DFT results

- L12 Fe3Pt (Pm-3m), (311) surface, 5.5 Å film: r²SCAN+rVV10 computed band gap E<sub>g</sub> 0.0 eV
- ScInSe<sub>2</sub> (R3m, no. 160): HISS+SOC computed band gap E<sub>g</sub> 0.7 eV
- CaAuAgIn (F-43m, no. 216), (110) slab, 9.8 Å film: r²SCAN computed band gap E<sub>g</sub> 0.0 eV
- La3Ir3Ga2 (Cmcm), (010) surface, 11.8 Å film: HSE computed band gap E<sub>g</sub> 0.0 eV
- hexagonal InGaO<sub>3</sub> (P6<sub>3</sub>/mmc, no. 194): HSE computed band gap E<sub>g</sub> 3.3 eV; vs experimental value: InGaO3 (β-Ga2O3 type, C2/m): band gap 3.3 eV (approximate)
- Hg<sub>3</sub>S<sub>2</sub>Se (Cmc2<sub>1</sub>, no. 36), (010) slab, 3.6 Å film: GGA-PBEsol computed band gap E<sub>g</sub> 0.9 eV
- Rb<sub>2</sub>YScS<sub>4</sub>, (11-20) surface slab, about 8 Å thick, with Cs for the outermost Rb: LDA computed band gap E<sub>g</sub> 2.1 eV
- CaZnGa3 (I-4m2), (100) surface, 6.2 Å film: HSE computed band gap E<sub>g</sub> 0.0 eV
- BiSb<sub>3</sub>W<sub>2</sub>O<sub>12</sub> (Cm, no. 8): HSE computed band gap E<sub>g</sub> 2.4 eV
- Zr<sub>2</sub>CoPt (Pmc2<sub>1</sub>, no. 26): HSE computed band gap E<sub>g</sub> 0.0 eV
- Ca4In2O (I41/amd): vdW-DF-cx computed band gap E<sub>g</sub> 0.0 eV
- Pt<sub>7</sub>SnSb<sub>2</sub> (I4/mmm, no. 139), (100) slab, 5.9 Å film: HSE computed band gap E<sub>g</sub> 0.0 eV
- Y<sub>2</sub>CoZn (Fm-3m, no. 225), (110) slab, 9.6 Å film: HSE computed band gap E<sub>g</sub> 0.0 eV
- InCu<sub>5</sub>Ga<sub>2</sub> (I4/mmm, no. 139): GGA-PBEsol computed band gap E<sub>g</sub> 0.0 eV
- SrPtAuSn2, (100) film, about 9 Å thick (on the ordered crystal's own axes), with In for the outermost Sn: r²SCAN computed band gap E<sub>g</sub> 0.0 eV
- Zr<sub>4</sub>Al (I4/m, no. 87), (110) slab, 9.9 Å film: HSE computed band gap E<sub>g</sub> 0.0 eV
- Cu2SiSe2S (Cmc21): MS2 computed band gap E<sub>g</sub> 1.1 eV
- Ti<sub>4</sub>Ni<sub>5</sub>Ag<sub>3</sub>Al<sub>4</sub> (P-43m, no. 215): vdW-DF2 computed band gap E<sub>g</sub> 0.0 eV
- ZrNb<sub>2</sub>CN<sub>2</sub> (P-3m1, no. 164): r²SCAN+SOC computed band gap E<sub>g</sub> 0.0 eV
- ordered GaTe<sub>0.5</sub>S<sub>0.5</sub> (P-3m1, no. 164): TM computed band gap E<sub>g</sub> 0.9 eV
- YbIn<sub>3</sub> (Pm-3m, no. 221), (111) slab, 10.5 Å film: HSE computed band gap E<sub>g</sub> 0.0 eV
- MgZrZn<sub>2</sub> (P4/mmm, no. 123), (110) slab, 8.7 Å film: LDA computed band gap E<sub>g</sub> 0.0 eV
- YRe<sub>4</sub>Si<sub>2</sub> (P4<sub>2</sub>/mnm, no. 136), (001) slab, 4.1 Å film: GGA-PBEsol computed band gap E<sub>g</sub> 0.0 eV
- ordered MgSe<sub>0.5</sub>Te<sub>0.5</sub> (R-3m, no. 166): HISS computed band gap E<sub>g</sub> 1.5 eV